Simulation summary

Crystal	Symmetry	System	Functional	Remark	Result
hexagonal N5 Ti2 W3	P-6m2, No. 187	neutral vacant N site (Va_N) (site 3 of 3), relative to the pure elements, supercell of 40 atoms	HSE06	doubtful: it includes the strain energy of another functional's geometry	formation energy 0.94 eV
monoclinic Ge4 K2 Rb5 Sr1 Zn4	Cm, No. 8	long dopant–dopant distance	PBEsol	-	interaction energy of the pair (negative for attraction) 0.024 eV
monoclinic Hg5 S3 Se2	C2, No. 5	(100) facet, 18.9 Å thick layer	TM	-	calculated band gap 0.48 eV
Ti4N	Cmmm	-	r²SCAN-L	-	density of states within about 0.4 eV of the Fermi level 0.843 states/eV per atom
monoclinic Ir5 Mo1	C2/m, No. 12	-	rev-vdW-DF2	-	density of states within about 0.2 eV of the Fermi level 0.728 states/eV per atom
hexagonal Ba1 Ga1 Zn1	P-6m2, No. 187	neutral native Ga interstitial (Ga_i), relative to the pure elements, supercell of 24 atoms	PBEsol	-	formation energy 0.37 eV
rhombohedral La2 Na1 O6 Ta1	R3, No. 146	neutral vacant La site (Va_La) (site 2 of 2), 30-atom simulation cell	r²SCAN	-	mean outward shift of the defect site's first shell of neighbours 0.387 Å; largest shift of a host atom 0.777 Å
orthorhombic Ag2 Al8 Cu3	Cmmm, No. 65	-	LDA	-	density of states within about 0.4 eV of the Fermi level 0.271 states/eV per atom
cubic zinc peroxide (ZnO2)	Pa-3, No. 205	Pb dopant on a Zn site (Pb_Zn), 1-in-16 replacement	PBEsol	-	substitution energy 1.84 eV
RuCoPbO6	P312	-	HSEsol	-	calculated band gap 0.00 eV
hexagonal Ge2 Ni3 Ti1	P6_3/mmc, No. 194	Sn dopant on a Ge site (Sn_Ge), 1-in-12 replacement	r²SCAN+rVV10	-	density of states within about 0.4 eV of the Fermi level 0.678 states/eV per atom
monoclinic Cu2 Ni1 Ti1	P2_1/m, No. 11	-	r²SCAN+rVV10	-	density of states within about 0.2 eV of the Fermi level 0.596 states/eV per atom
hexagonal Au2 Ga2 Hf1 La1	P-6m2, No. 187	(11-20) facet, 4.4 Å thick layer	HSE06	doubtful: it includes the strain energy of another functional's geometry	surface energy 1.37 J/m²
triclinic K1 Sb2 Se4	P-1, No. 2	S dopant on a Se site (S_Se) (site 1 of 4), 1-in-16 replacement	PBEsol	-	lattice constant a 6.252 Å; lattice constant b 7.028 Å; lattice constant c 9.391 Å; mean distance from the doped site to its 2 nearest neighbours 2.577 Å; change in volume per atom -0.688 %
tetragonal Au2 Bi1 Y2	P4/mbm, No. 127	-	SevenNet-l3i5 (machine-learned potential)	-	volume 24.9 Å³ per atom
trigonal C1 N5 Ta5 V1	P3m1, No. 156	neutral vacant vanadium site (Va_V), 48-atom simulation cell	HSE06	-	density of states within about 0.4 eV of the Fermi level 0.224 states/eV per atom; spin polarisation near the Fermi level 9.14 %; net spin moment of the cell 1.463 μB; largest spin moment on one atom 0.790 μB
tetragonal In1 Pt8	I4/mmm, No. 139	(100) facet, 16.8 Å thick layer	PBEsol	-	density of states within about 0.2 eV of the Fermi level 1.138 states/eV per atom
hexagonal C1 Hf2 Si1	P6_3/mmc, No. 194	neutral vacant Hf site (Va_Hf), 32-atom simulation cell	SOGGA	-	density of states within about 0.4 eV of the Fermi level 0.303 states/eV per atom
orthorhombic Al1 Ga5 Mn2	C222, No. 21	-	r²SCAN	-	density 6.634 g/cm³; mean distance to the nearest neighbour 2.695 Å; lattice constant a 5.404 Å; lattice constant b 8.312 Å; lattice constant c 5.410 Å; mean distance from Al to its 12 nearest neighbours 2.781 Å
Ac2PH2Br	P-3m1	Te substituting for Br, 1 in 4	PBEsol	-	substitution energy 1.86 eV
orthorhombic Ga8 Rh1 Sc2	Cmmm, No. 65	-	BEEF-vdW	-	density of states within about 0.4 eV of the Fermi level 0.334 states/eV per atom
Sn2PtS5Se	Cm	sheet, 2 layers	HSE06+D3(BJ)	doubtful	electron affinity 4.49 eV
δ-Pd2Al3	-	Hf dopant on an Al site (Hf_Al) (6-fold site), 1-in-27 replacement	PBEsol	-	substitution energy 1.02 eV
cubic Ag4 Ca1 Sb1	F-43m, No. 216	-	OFR2	-	density of states within about 0.4 eV of the Fermi level 0.361 states/eV per atom
tetragonal Co4 In5 Ni1	P4/mmm, No. 123	-	PBEsol	-	volume 14.6 Å³ per atom
Mg2Ag5Cu	Pbam	Zn substituting for Mg, 1 in 8	r²SCAN	-	density of states within about 0.4 eV of the Fermi level 0.273 states/eV per atom
tetragonal Ca1 La4 Mg1 Zn6	I4/mmm, No. 139	-	HSE03	-	volume 25.5 Å³ per atom
monoclinic Ge2 O7 Sn1 Zn1	C2, No. 5	Al dopant on a Sn site (Al_Sn), 1-in-4 replacement	r²SCAN	-	net spin moment of the cell 1 μB; largest spin moment on one atom 0.120 μB
trigonal Mo1 Te6 W2	P3m1, No. 156	-	DD-r²SCANH+SOC	-	calculated widest gap near the Fermi level 0.903 eV; calculated gap between filled and empty levels 0.903 eV
tetragonal Ba2 Ga1 Pd4 Sb3	P-4m2, No. 115	neutral antisite Ga on the Pd sublattice (Ga_Pd) (site 2 of 3), 30-atom simulation cell	r²SCAN	-	mean outward shift of the defect site's first shell of neighbours 0.043 Å; largest shift of a host atom 0.074 Å
In4Ga2PAs5	C2	Sn substituting for In (next to 3 As and 1 P), 1 in 12	HSE06	-	calculated widest gap near the Fermi level 0.401 eV; calculated gap between filled and empty levels 0.000 eV
cubic Ag1 Pd1 Sc2	Fm-3m, No. 225	(110) facet, 7.0 Å thick layer	r²SCAN	-	work function 3.51 eV